Simulation summary

## RuRh (Pmma)
BEEF-vdW results
mean atomic volume: 14 Å³/atom

## Ca3NbSn2O9 (P-3m1)
HISS results
remark: doubtful: the run may have ended in a false, metastable or unconverged electronic or spin state; without LO-TO splitting
highest phonon wavenumber at q = 0 (without LO–TO splitting): 905 cm⁻¹

## Na2YAgI5Br (P1)
PBEsol results
lowest zone-centre optic mode frequency (negative when imaginary): 23.09 cm⁻¹

## MgZn5S2Se4 (Cm)
PBEsol results
theoretical lowest direct bandgap: 1.528 eV

## LaAgCdSb2 (P3m1)
PBEsol results
remark: doubtful: the cell is unstable against strain in DFT
second-order elastic constant C11: 104.2 GPa
second-order elastic constant C12: 42.56 GPa
second-order elastic constant C13: 38.84 GPa
second-order elastic constant C33: 87.64 GPa
second-order elastic constant C44: -9.22 GPa

## LaYV2O8 (I-4), -3% biaxial strain in the (100) plane, other dimensions held
r²SCAN results
remark: without LO-TO splitting
highest phonon wavenumber at q = 0 (without LO–TO splitting): 881 cm⁻¹

## Cu2HgSiSTe2Se (Cm), +3.6% shear strain between [001] and [010]
PET-OMat-S (machine-learned potential) results
E(ε) − E(0): 2.356 meV atom⁻¹
shear stress σs: 0.848 GPa

## Fr2MoCuI6 (Fm-3m)
PBEsol results
remark: not the ground state
maximum local spin moment: 2.393 μ_B